Simulation summary

formula & symmetry & case & method & remark & result & measured \\
\hline
NiZn$_{4}$ intermetallic & I4/m & (231) facet, treated as non-magnetic & r2SCAN meta-GGA & - & surface energy per unit area 1.1 J m⁻² & - \\
ErCu4Ge2 & P42/mnm & - & r²SCAN, for the best-conducting or the mean polarisation & above a zero of ε1 at 3.02 eV that is too damped to count & lowest plasmon energy (best-conducting or mean polarization) 16.65 eV & - \\
potassium tin arsenide (KSn$_{3}$As$_{3}$) & Pnma & - & r²SCAN+rVV10 & - & average volume per atom 29 Å³/atom & - \\
SiTe & Pnma & - & r²SCAN+rVV10 & - & average volume per atom 27 Å³/atom & - \\
manganese iron germanide (MnFe$_{2}$Ge$_{3}$) & Cmmm & - & r2SCAN meta-GGA & - & net magnetic moment μ 0.0 Bohr magnetons per atom & - \\
cubic Laves phase Co$_{2}$Y & - & - & r2SCAN meta-GGA & - & crystal density 7.44 g/cm^3; formation energy ΔE$_{cp}$ relative to the most competing phases 51 meV/atom; cohesive energy 4.61 eV atom⁻¹; Fermi-level density of states 1.05 per eV per atom & - \\
bixbyite In$_{2}$O$_{3}$ & - & - & r²SCANh & - & computed smallest direct gap 2.49 eV; computed E$_{g}$^SOC 2.49 eV; crystal density 7.11 g/cm^3; formation energy ΔE$_{cp}$ relative to the most competing phases -537 meV/atom & band gap 2.9 eV (bixbyite, direct), band gap 2.7 eV, density 7.18 g/cm³ (bcc) \\
Sr2Cd6In & P-3m1 & (20-21) surface & r2SCAN meta-GGA & - & surface energy per unit area 0.6 J m⁻² & - \\
Ca$_{4}$O$_{9}$Sb$_{2}$ & P-3c1 & - & HSE06 hybrid DFT & - & average volume per atom 14 Å³/atom & - \\
copper tungsten oxide (Cu$_{2}$WO$_{5}$) & C2/m & - & r²SCAN+U & - & Λ$_{50}$ (r2SCAN+U phonon BTE, 300 K) 7.1 nm; r2SCAN+U BTE 4ph share of heat-carrying phonon scattering at T = 300 K 26.4 % & - \\
MnIr$_{2}$ intermetallic & I4/mmm & (102) facet & r²SCAN+rVV10 & - & surface energy per unit area 2.9 J m⁻² & - \\
trirutile MgO$_{6}$Sb$_{2}$ & - & element: O & harmonic phonons in HSE06 (as a correction to r²SCAN's) & - & rms vibrational amplitude of oxygen along a single axis at 0 K with the HSE06 hybrid functional 0.0517 Å; rms vibrational amplitude of oxygen along a single axis at 298 K with the HSE06 hybrid functional 0.07 Å & - \\